First-principles data

Crystal & System & Functional & max. atomic spin moment m_s [Bohr magnetons] & Total energy per atom referenced to zero strain [meV atom⁻¹] & Uniaxial normal stress (compression negative) [GPa] \\
\hline
matlockite-type gadolinium oxychloride & ε_[001] = -1.5%, uniaxial & GAM & 6.741 & 0.704 & -0.570 \\